Calculated properties

Formula, Case, Functional, Remark, Result
bare Ru(0001) slab, "reaction HfCp(NMe2)3 → C11H22HfN3* + H* (by C-H scission; HfCp(NMe2)3 = (cyclopentadienyl)tris(dimethylamido)hafnium) at a full inhibitor layer of benzenethiol (bound by PhSH → C6H5S* + ½ H2; 1.9 per nm²), 1.57 nm² cell", r2SCAN+rVV10, "not checked against measurements; the inhibitors move aside, over an unknown barrier", "transition-state energy relative to the separated reactants 0.34 eV; reaction barrier from the adsorbed state 1.26 eV; shift of the transition-state energy by the inhibitor, inhibited less uninhibited surface, each at its best site 3.39 eV; reaction energy from the separated reactants to the adsorbed products -0.35 eV"
"bare Cu(111) versus methylated amorphous SiO2 (a model of SiOCH), with 2.8 Si-CH3 and 1.4 OH per nm²", "initial uptake of bis(N,N'-diisopropylacetamidinato)manganese with no inhibitor, precursor at 10 Pa", transition-state theory on optB88-vdW//r2SCAN+rVV10 (no better than guessing on published processes), "r2SCAN+rVV10 missed its lab check on sticking probabilities; first steps on ideal surfaces, not a film's selectivity; one patch of a glass that a learned potential made; the slab may have a lower form; this approach missed its lab check on selectivity; uptake on Cu(111) may be too high; uptake on SiOCH may be too high", orders of magnitude by which uptake on Cu(111) is faster than on SiOCH at 150 °C 0.0; orders of magnitude by which uptake on Cu(111) is faster than on SiOCH at 250 °C 0.0; orders of magnitude by which uptake on Cu(111) is faster than on SiOCH at 350 °C 0.0
distorted bare cubic TaN(100) surface, "reaction Mo(C6H6)2 → Mo(C6H6)* + C6H6*, 1.54 nm² cell", r2SCAN+rVV10, "this method missed its lab check on barriers; a structure isn't fully relaxed; from a constrained structure, not a true saddle; the ideal slab's distortion is peculiar to this cell", transition-state energy relative to the separated reactants -1.13 eV
bare W(110) slab, "WOCl4 adsorbed on a full inhibitor layer of aniline (bound by aniline → C6H6N* + ½ H2; 2.7 per nm²), less one molecule per cell,, 1.48 nm² cell", transition-state theory on optB88-vdW//r2SCAN+rVV10, not checked against measurements; with estimated vibrations, activation energy for molecular desorption from the Arrhenius equation at 400 °C 4.35 eV; log10 of the first-order rate constant for molecular desorption in s⁻¹ at 250 °C -24.2; log10 of the first-order rate constant for molecular desorption in s⁻¹ at 400 °C -14.9; log10 of the first-order rate constant for molecular desorption in s⁻¹ at 550 °C -8.9
bare Cu(111), "reaction HfCp(OMe)3 → Hf(C5H5)(OMe)2* + OMe* (HfCp(OMe)3 = (cyclopentadienyl)trimethoxohafnium) at a full inhibitor layer of acetylacetone (enol) (bound by Hacac → C5H7O2* + ½ H2; 2.7 per nm²), 1.48 nm² cell, gas at 10 Pa", transition-state theory on r2SCAN+rVV10, "not checked against measurements; a product has no bond to the surface, and might desorb; an unconfirmed saddle; the inhibitors move aside, over an unknown barrier; with estimated vibrations", log10 of the rate constant of the reverse reaction in s⁻¹ at 250 °C 6.8
"TiN(111) with a complete layer of O on the next layer's N sites and H on every third O, carrying the product of O-H* + MoOCl4 → O-MoOCl3* + HCl", "reaction MoOCl3* + H2 → MoHCl3(OH)*, 0.93 nm² cell", r2SCAN+rVV10, other bonds change too; the precursor's own reaction is doubtful, H–O separation at the saddle point for the bond that forms 1.23 Å; Mo–H separation at the saddle point for the bond that forms 1.85 Å; transition-state distance of the cleaved H-H bond 1.05 Å; minimum possible magnitude of the transition state's imaginary frequency 1293 1/cm
(001)-oriented monoclinic HfO2 with an aminated surface of 3.8 NH2 bridges and 3.8 OH bridges per nm², "reaction O-H* + HfCl4 → O-HfCl3* + HCl at a full inhibitor layer of butanethiol (bound by BuSH + NH2* → C4H9S* + NH3; 3.8 per nm²), 1.06 nm² cell, gas at 10 Pa", transition-state theory on HSE06-D3(BJ)//r2SCAN+rVV10, "not checked against measurements; from a constrained structure, not a true saddle; the slab has a lower form; the top is only an upper limit; the top may be a constrained point on the way into the layer; with estimated vibrations", "log10 of the surface reaction rate constant relative to the adsorbed state, k in s⁻¹, T = 250 °C 7.7; log10 of the reaction probability at 250 °C -5.6"
"hydroxylated hexagonal La2O3(0001), with 10.0 OH per nm²", "reaction MoCl5 → MoCl4* + Cl* at a full inhibitor layer of aniline (bound by aniline + OH* → C6H6N* + H2O; 3.3 per nm²), 1.20 nm² cell", HSE06-D3(BJ)//r2SCAN+rVV10, "not checked against measurements; a surface atom is drawn up, over an unknown barrier; other bonds change too; the inhibitors move aside, over an unknown barrier; the slab has a lower form; the surface has many forms, and lower ones may exist", reaction energy from the separated reactants to the adsorbed products -1.10 eV
amorphous SiO2 film surface with an areal OH density of 4.1/nm², "reaction O-H* + Mo(MeCp)(CO)2(NO) → O-Mo(CO)2(NO)* + MeCpH (Mo(MeCp)(CO)2(NO) = dicarbonyl(methylcyclopentadienyl)(nitrosyl)molybdenum) at a full inhibitor layer of bis(dimethylamino)dimethylsilane (bound by SiMe2(NMe2)2 + H* → SiC4H12N* + C2H7N; 2.1 per nm²), less one molecule per cell,, 1.45 nm² cell", rev-vdW-DF2//r2SCAN+rVV10, not checked against measurements; one patch of a glass that a learned potential made; the reference layer relaxed to a lower form; the slab has a lower form, reaction energy from the separated reactants to the adsorbed products 0.22 eV; ΔE_rxn (separated reactants → separated products) 1.34 eV
bare Co(0001) slab, "reaction HfCpCl3 → Hf(C5H5)Cl2* + Cl* (HfCpCl3 = trichloro(cyclopentadienyl)hafnium), 0.84 nm² cell, gas at 10 Pa", transition-state theory on r2SCAN+rVV10, this method missed its lab check on sticking probabilities, "k_B T² d ln k/dT for the reaction from the adsorbed state at 250 °C 0.16 eV; log10 of the pre-exponential factor for the reaction from the adsorbed state in s⁻¹ at 250 °C 12.4; log10 of the surface reaction rate constant relative to the adsorbed state, k in s⁻¹, T = 250 °C 10.9; log10 of the rate constant of the reverse reaction in s⁻¹ at 250 °C 9.1; log10 of the one-way (forward) rate per site in s⁻¹ at 250 °C, with no reverse reaction 4.1"
amorphous Al2O3 surface with an OH density of 7.2 nm⁻² and chemisorbed O-Mo(PhEt)(PhEt·H)* formed when Mo(PhEt)2 reacts at O-H* with H transferred to one ethylbenzene ligand, "reaction Mo(PhEt)(PhEt·H)* + H2 → Mo(PhEt·H)(H2)* + PhEt, 2.22 nm² cell", rev-vdW-DF2//r2SCAN+rVV10, not checked against measurements; one patch of a glass that a learned potential made; the slab has a lower form, ΔE_rxn (separated reactants → separated products) 2.11 eV
(0001)-oriented 4H-SiC whose topmost Si atoms each carry one chemisorbed H, "reaction Si-H* + Ru(tmm)(CO)3 → Si-Ru(CO)3(tmm·H)* (Ru(tmm)(CO)3 = tricarbonyl(trimethylenemethane)ruthenium), 0.98 nm² cell, gas at 10 Pa", transition-state theory on HSE06-D3(BJ)//r2SCAN+rVV10, r2SCAN+rVV10 missed its lab check on sticking probabilities; on the hexagonally stacked one of this polytype's two terraces; with estimated vibrations, "log10 of the surface reaction rate constant relative to the adsorbed state, k in s⁻¹, T = 250 °C -6.0"
a-TiO2 at 4.1 OH nm⁻² with surface-bound O-Ru(C6H6)(chd·H)* from the Ru(C6H6)(chd) + O-H* step that moves H onto chd, "reaction Ru(C6H6)(chd·H)* + H2 → RuH(C6H6)(chd·H)* + H* (with that H on an atom that held the fragment), 1.46 nm² cell, gas at 10 Pa", transition-state theory on optB88-vdW//r2SCAN+rVV10, not checked against measurements; a lower path may exist; one patch of a glass that a learned potential made; with estimated vibrations, "log10 of the surface reaction rate constant relative to the adsorbed state, k in s⁻¹, T = 250 °C 1.7"
bare Mo(110) slab, "H2 adsorbed on a full inhibitor layer of (diethylamino)trimethylsilane (bound by SiMe3(NEt2) → C4H10N* + SiC3H9*; 1.3 per nm²), 1.54 nm² cell", r2SCAN+rVV10, this method missed its lab check on layers' densities and losses, "energy of molecular adsorption, with negative values meaning bound -0.25 eV"
"H-capped silicon (100)-(2×1) surface, one H on each atom of the dimers", "reaction MoOCl4 → MoOCl3* + Cl* (opening one of the surface's Si-Si bonds), 1.18 nm² cell", HSE06-D3(BJ)//r2SCAN+rVV10, r2SCAN+rVV10 missed its lab check on barriers; a higher saddle may lie on the way; a spin crossing wasn't calculated; an electron probably moves on adsorption; an unconfirmed saddle; its electronic state is in doubt; the path was followed in a higher electronic state, reaction barrier from the adsorbed state 0.72 eV
wurtzite CoO(0001) with 5.7 bridging OH per nm² (a model of native cobalt oxide), "reaction O-H* + RuCpEt(CO)2 → O-RuEt(CO)2* + CpH (RuCpEt(CO)2 = dicarbonyl(cyclopentadienyl)(ethyl)ruthenium), 1.40 nm² cell", optB88-vdW//r2SCAN+rVV10, not checked against measurements; this method nearly closes the oxide's gap, "reaction energy from the separated reactants to the adsorbed products -0.48 eV; ΔE_rxn (separated reactants → separated products) -0.12 eV; byproduct desorption energy, E_des 0.36 eV"
"disordered RuO2 layer on Ru(0001), with 3.8 OH per nm² (a model of ruthenium's native oxide)", "reaction Mo(NtBu)2(NMe2)2 → Mo(NtBu)2(NMe2)* + NMe2* (Mo(NtBu)2(NMe2)2 = bis(tert-butylimido)bis(dimethylamido)molybdenum), 1.57 nm² cell", optB88-vdW//r2SCAN+rVV10, r2SCAN+rVV10 missed its lab check on barriers; includes a change of the surface's moments; its electronic state is in doubt; one patch of a glass that a learned potential made, reaction barrier from the adsorbed state 1.82 eV
a-MoO3 with 4.1 OH/nm² (Mo native oxide model), "bis(ethylcyclopentadienyl)ruthenium adsorbed on a full inhibitor layer of butanethiol (bound by BuSH + OH* → C4H9S* + H2O; 4.1 per nm²), 1.46 nm² cell, gas at 10 Pa", transition-state theory on r2SCAN+rVV10, not checked against measurements; one patch of a glass that a learned potential made; with estimated vibrations, "common logarithm of the fraction of sites occupied by the intact molecule at equilibrium at 250 °C, disregarding reactions -6.4"
"Si(100)-(2×1), with one H on each dimer atom versus amorphous Si3N4 with 4.3 NH2 and 4.3 NH per nm²", "initial uptake of bis(acetylacetonato)dioxomolybdenum with no inhibitor, precursor at 10 Pa", transition-state theory on rev-vdW-DF2//r2SCAN+rVV10 (no better than guessing on published processes), "this method missed its lab check on sticking probabilities; first steps on ideal surfaces, not a film's selectivity; one patch of a glass that a learned potential made; the limits are for a further step that takes 1 s or no time; the slab has a lower form; this approach missed its lab check on selectivity; uptake on Si3N4 may be too low", lower limit of the log10 uptake rate ratio (H-terminated Si/Si3N4) at 250 °C -2.9; lower limit of the log10 uptake rate ratio (H-terminated Si/Si3N4) at 350 °C -4.4; upper bound on log10 of the ratio of the uptake rate on H-terminated Si to that on Si3N4 at 250 °C -1.6; upper bound on log10 of the ratio of the uptake rate on H-terminated Si to that on Si3N4 at 350 °C -1.3